Computed values

## cubic SnNiPtSc in F-43m
GGA-PBEsol results
volume per atom: 16.2 A^3/atom